the reaction Ir(C2H4)2(acac)(g) → Ir(s) + 2 CH2CO(g) + 2 C2H4(g) + 1/2 C2H2(g) + H2(g) (acac: acetylacetonate) was studied in r2SCAN+rVV10//rev-vdW-DF2 (remark: this method missed its lab check, putting depositions too far uphill), where its electronic reaction energy equals 4.64 eV, its reaction free energy with each gas at 1 bar (200 °C) equals 0.67 eV, its reaction free energy with each gas at 1 bar (300 °C) equals -0.04 eV and its reaction free energy with each gas at 1 bar (400 °C) equals -0.74 eV. Within r2SCAN+rVV10//rev-vdW-DF2, the reaction TiCpCl3(g) + 7 SiH2I2(g) → TiSi2(s) + CpH(g) + 7/2 SiI4(g) + 3/2 SiCl2(g) + 13/2 H2(g) (remark: this method missed its lab check, putting depositions too far uphill) is found to have an electronic reaction energy of 3.47 eV, a reaction free energy with each gas at 1 bar (200 °C) of 1.25 eV, a reaction free energy with each gas at 1 bar (300 °C) of 0.84 eV and a reaction free energy with each gas at 1 bar (400 °C) of 0.42 eV. the reaction MoBr4(g) + 10/3 SiH3N(CH3)2(g) → MoSi2(s) + 4/3 SiHBr3(g) + 10/3 CH3NCH2(g) + 6 H2(g) was studied in r2SCAN+rVV10//rev-vdW-DF2 (remark: this method missed its lab check, putting depositions too far uphill), where its electronic reaction energy equals 1.63 eV, its reaction free energy with each gas at 1 bar (200 °C) equals -2.59 eV, its reaction free energy with each gas at 1 bar (300 °C) equals -3.32 eV and its reaction free energy with each gas at 1 bar (400 °C) equals -4.05 eV. Within RPBE//rev-vdW-DF2, the reaction Ni(CH2CHCH2)2(g) + 3 SiH3Cl(g) → NiSi2(s) + SiCl3CH2CHCH2(g) + CH3CHCH2(g) + 4 H2(g) (remark: this method missed its lab check, putting depositions too far uphill) is found to have an electronic reaction energy of -2.50 eV, a reaction free energy with each gas at 1 bar (200 °C) of -3.45 eV, a reaction free energy with each gas at 1 bar (300 °C) of -3.65 eV and a reaction free energy with each gas at 1 bar (400 °C) of -3.85 eV.